First-principles data

Within transition-state theory on PBEsol, a lone Nb ad-atom on Al(100) (remark: the same calculation in r2SCAN+rVV10 missed its lab check on barriers; the adatom is metastable, as it's lower once it enters or rearranges the surface; functionals disagree on its spin; the prefactor is assumed, and may be tenfold off) is found to have a rate per path of exchange with a surface atom (25 °C) of 2.6e+10 s⁻¹, a rate per path of exchange with a surface atom (100 °C) of 9.7e+10 s⁻¹ and a rate per path of exchange with a surface atom (250 °C) of 4.8e+11 s⁻¹.